Simulation summary

Pt (100) on cubic SrZrO₃ (100) was studied in r²SCAN+rVV10, where its minimum distance across the interface d_min equals 2.08 Å and its interfacial dipole equals 2.03 eV.
YPd₃ (111) on ZrS₂ (0001) was studied in r²SCAN+rVV10, where its minimum distance across the interface d_min equals 2.47 Å and its interfacial dipole equals -1.28 eV.
P-6m2 WC(10-11) on Pnma SrTa2O6(100) was studied in r²SCAN+rVV10, where its minimum distance across the interface d_min equals 1.99 Å and its interfacial dipole equals 0.976 eV.
SrSn (010) on GaPO₄ (101̄2) was studied in r²SCAN+rVV10, where its minimum distance across the interface d_min equals 2.37 Å and its interfacial dipole equals -5.08 eV.
Y₂BiO₂ (101) on Ar (100) was studied in r²SCAN+rVV10, where its minimum distance across the interface d_min equals 3.17 Å and its interfacial dipole equals 0.540 eV.
Pt₂Te₃ (0001) on MoSe₂ (0001) was studied in r²SCAN+rVV10, where its minimum distance across the interface d_min equals 3.69 Å and its interfacial dipole equals -0.0750 eV.
Within r²SCAN+rVV10, R-3c LaAlO3(01-12) on Fd-3m Si(100), fit 3 is found to have a minimum distance across the interface d_min of 1.65 Å.
P6/mmm NbB2(0001) on F-43m SiC(111)B, fit 2 was studied in r²SCAN+rVV10, where its minimum distance across the interface d_min equals 2.36 Å and its interfacial dipole equals -0.647 eV.